First-principles data

According to transition-state theory on rev-vdW-DF2//r²SCAN+rVV10 (no better than guessing on published processes), the initial uptake of bis(ethylcyclopentadienyl)ruthenium after the inhibitor iodoethane (100 Pa; a full layer wherever it stays) on bare Ru(0001) vs. methylated a-SiO2 as a SiOCH model (2.8 nm⁻² Si-CH3, 1.4 nm⁻² OH) (10 Pa precursor partial pressure) (remark: this method missed its lab check on sticking probabilities; first steps on ideal surfaces, not a film's selectivity; one patch of a glass that a learned potential made; the slab may have a lower form; this approach missed its lab check on selectivity; uptake on Ru(0001) is rough; uptake on SiOCH may be too high) has a decadic logarithm of the uptake rate ratio r(Ru(0001))/r(SiOCH) at 250 °C of 9.1 and a decadic logarithm of the uptake rate ratio r(Ru(0001))/r(SiOCH) at 350 °C of 7.0.